Simulation summary

ZrTi7Au2Ag2 in I4mm, +1.5% biaxial strain in the (001) plane | BEEF-vdW | mean density of states in a window of roughly ±0.4 eV centred on E_F: 0.825 states/eV per atom